DFT results

Formula, Space group, System, Functional, Result
intermetallic Mo₃Rh, Pm-3n, -, PBEsol+DMFT, largest long-lived d-shell local moment in the paramagnetic state 0.147 Bohr magnetons; largest instantaneous d-shell magnetic moment 1.783 Bohr magnetons; m*/m_band 1.169
intermetallic FeRh₂In, P4/mmm, at 9 GPa, PBEsol+DMFT, largest long-lived d-shell local moment in the paramagnetic state 2.963 Bohr magnetons; largest instantaneous d-shell magnetic moment 3.096 Bohr magnetons
CoNi2Fe3, C2/m, -, PBEsol+DMFT, largest long-lived d-shell local moment in the paramagnetic state 1.966 Bohr magnetons; largest instantaneous d-shell magnetic moment 2.445 Bohr magnetons
molybdenum aluminum germanide (Mo₆AlGe), Pm-3, -, PBEsol+DMFT, largest long-lived d-shell local moment in the paramagnetic state 0.025 Bohr magnetons; largest instantaneous d-shell magnetic moment 1.752 Bohr magnetons; m*/m_band 1.102